Computed values

Q: What does DFT-HSE06 give for Cs1 F3 Ga1 (Fm$\bar{3}$m, cubic)?
A: The calculated band gap E$_{g}$ is 5.48 eV.

Task: estimate the DD-r2SCANH with spin-orbit coupling result for K1 Se2 Ta1 (P6$_{3}$/mmc, hexagonal).
Answer: calculated band gap E$_{g}$ 1.17 eV

Q: What does DFT-r2SCAN give for C14 YMg2 (P63/mmc)?
A: The calculated band gap E$_{g}$ is 0.00 eV.

Task: estimate the DFT-r2SCAN result for Ac2 As2 Cd1 P2 (P2$_{1}$, monoclinic) (remark: without spin-orbit coupling).
Answer: calculated band gap E$_{g}$ 0.17 eV

Task: estimate the DFT-r2SCAN result for GaZr2AsTeS (P-4m2).
Answer: calculated band gap E$_{g}$ 0.00 eV

Q: What does DFT-HSE06 give for Nb4 O5 (P4$_{2}$/nmc, tetragonal)?
A: The calculated band gap E$_{g}$ is 0.87 eV.

Q: What does DFT-HSE06 give for As4 Hg1 Mg1 Sn2 (I$\bar{4}$, tetragonal)?
A: The calculated band gap E$_{g}$ is 0.46 eV.

Task: estimate the r2SCAN+rVV10 result for dolomite-type SrSn(BO$_{3}$)$_{2}$.
Answer: calculated band gap E$_{g}$ 4.66 eV

Q: What does DFT-r2SCAN give for La2WN3 (Immm)?
A: The calculated band gap E$_{g}$ is 0.00 eV.

Q: What does DFT-r2SCAN give for As1 Co4 Mn2 Nb2 Sb3 (C2, monoclinic)?
A: The calculated band gap E$_{g}$ is 0.00 eV.

Q: What does DFT-r2SCAN give for post-titanite CaGe$_{2}$O$_{5}$?
A: The calculated band gap E$_{g}$ is 3.77 eV.

Task: estimate the DFT-HSE06 result for Hf2 O3 Se1 (P4/nmm, tetragonal).
Answer: calculated band gap E$_{g}$ 2.65 eV